ScAu7Zn5 (Imm2) by DFT-r2SCAN → dNN(Zn–Zn) 2.62 Å, nearest-neighbour bond length d(Au–Zn) 2.64 Å, nearest-neighbour bond length d(Sc–Au) 2.93 Å
BiSc3Te2 (I4/mmm) by r2SCAN+rVV10 → nearest-neighbour bond length d(Sc–Te) 2.94 Å, nearest-neighbour bond length d(Bi–Sc) 2.95 Å
perovskite-type BRh₃Sm by DFT-r2SCAN → nearest-neighbour bond length d(Rh–B) 2.10 Å, nearest-neighbour bond length d(Sm–Rh) 2.97 Å
Ba3Sc2Sb4 (C2/m) by r2SCAN+rVV10 → nearest-neighbour bond length d(Sc–Sb) 2.76 Å, nearest-neighbour bond length d(Ba–Sb) 3.42 Å
Mo2O2(PO4)(P2O7) (C2/c) by r2SCAN+U → nearest-neighbour bond length d(P–O) 1.48 Å, nearest-neighbour bond length d(Mo–O) 1.66 Å
orthorhombic AtBaCl (Pnma) by r2SCAN+rVV10 → nearest-neighbour bond length d(Ba–Cl) 3.15 Å, nearest-neighbour bond length d(Ba–At) 3.65 Å
triclinic C₁₆H₁₆BeN₂O₃ (P1̄) by r2SCAN+rVV10 → nearest-neighbour bond length d(H–O) 0.97 Å, nearest-neighbour bond length d(H–C) 1.08 Å, nearest-neighbour bond length d(N–C) 1.29 Å, nearest-neighbour bond length d(C–O) 1.31 Å, dNN(C–C) 1.38 Å, nearest-neighbour bond length d(Be–O) 1.59 Å
orthorhombic CuPbS₃Sc (Cmcm) by DFT-r2SCAN → nearest-neighbour bond length d(Cu–S) 2.28 Å, nearest-neighbour bond length d(Sc–S) 2.61 Å, nearest-neighbour bond length d(Pb–S) 2.98 Å
rhombohedral MoSTe (R3m) by r2SCAN+rVV10 → nearest-neighbour bond length d(Mo–S) 2.43 Å, nearest-neighbour bond length d(Mo–Te) 2.71 Å
C8H21O4PS (P-1) by r2SCAN+rVV10 → nearest-neighbour bond length d(H–O) 1.00 Å, nearest-neighbour bond length d(C–H) 1.09 Å, nearest-neighbour bond length d(O–S) 1.45 Å, nearest-neighbour bond length d(C–P) 1.80 Å
orthorhombic Ni₇Pt₅ (C222) by DFT-r2SCAN → dNN(Ni–Ni) 2.53 Å, dNN(Pt–Pt) 2.59 Å, nearest-neighbour bond length d(Ni–Pt) 2.61 Å
Al(IO3)3 (P63) by DFT-r2SCAN → nearest-neighbour bond length d(I–O) 1.79 Å, nearest-neighbour bond length d(Al–O) 1.90 Å
orthorhombic BiCa₆Ni₂ (Immm) by DFT-r2SCAN → dNN(Ni–Ni) 2.27 Å, nearest-neighbour bond length d(Ca–Ni) 2.89 Å, nearest-neighbour bond length d(Ca–Bi) 3.23 Å
tetragonal Ni₃Pd₁₂Zn (P4/mmm) by DFT-r2SCAN → nearest-neighbour bond length d(Ni–Pd) 2.69 Å, dNN(Pd–Pd) 2.70 Å, nearest-neighbour bond length d(Pd–Zn) 2.71 Å
orthorhombic GaSn₃Sr₂ (Pmm2) by DFT-r2SCAN → nearest-neighbour bond length d(Ga–Sn) 2.64 Å, dNN(Sn–Sn) 2.85 Å, nearest-neighbour bond length d(Sr–Sn) 3.50 Å
CoGaSe3 (Pnma) by DFT-r2SCAN → nearest-neighbour bond length d(Ga–Se) 2.38 Å, nearest-neighbour bond length d(Co–Se) 2.40 Å